DFT results

[DFT (r2SCAN)] a-InGaZnO4 (cooling rate 3 K/ps), Ga atom (bonded to 5 O; 2.53 Å from the defect) at interstitial H (charge +1; as a hydroxyl; nearest metals Ga at 2.5 Å, Ga at 2.5 Å, In at 2.7 Å, In at 2.7 Å and In at 3.0 Å) (remark: not checked against measurements; a learned potential made the glass; without the cell's charged background, about 0.2 eV higher per unit of positive charge; with the core hole its sign may differ): initial-state Ga 1s binding-energy shift (relative to its element's mean in the defect-free film) = 0.27 eV, initial-state Ga 1s binding-energy shift (relative to the same atom without the defect) = 0.09 eV